Within r2SCAN, Sc2Fe2C3 [C2/m, #12] is found to have a volume of 11 Å³/atom.
Within vdW-DF3-opt2, PdSeS [P-1, #2] is found to have a formation energy of -0.3 eV/atom.
CsCoO2 [P212121, #19] was studied in r²SCAN+U, where its formation energy equals -1.4 eV/atom.
Zr3Si7C7N3 [P3m1, #156] was studied in PBE, where its density equals 4.47 g/cm³, its energy above competing phases equals 65 meV/atom, its cohesive energy equals 6.67 eV/atom and its states at Fermi level equals 0.13 per eV per atom.
Within r2SCAN, Gd3PbN [Pm-3m, #221] is found to have a largest atomic moment of 7.01 μB, a magnetisation of 0.00 T, a size of the spin polarisation at Fermi level of 0.0 % and a lead of parallel spins over the best other order of -1 meV per magnetic atom.
CaFe2S4 [C2/c, #15] was studied in r2SCAN, where its largest atomic moment equals 3.31 μB, its magnetisation equals 0.00 T and its lead of parallel spins over the best other order equals -481.2 meV per magnetic atom.
CsTlTi2O5 [Cm] was studied in HSEsol, where its calculated least direct gap equals 4.18 eV, its density equals 5.62 g/cm³ and its energy above competing phases equals 35 meV/atom.
Within r2SCAN, NaTlSn2 [P4/mmm, #123] is found to have a formation energy of -0.1 eV/atom.